We ran optB88-vdW//r²SCAN+rVV10 on the reaction CoCp(CO)2 → Co(C5H5)(CO)* + CO* (CoCp(CO)2 = dicarbonyl(cyclopentadienyl)cobalt) on bare Ru(0001) (1.01 nm² cell) (remark: not checked against measurements) and found that its E(adsorbed products) − E(separated reactants) is -3.60 eV.

When the loss of one H atom from adsorbed CH2C to the Mo(111) surface, leaving CHC* and H* is calculated with rev-vdW-DF2 (remark: not checked against measurements), the ΔE_rxn (species adsorbed separately) is -0.67 eV.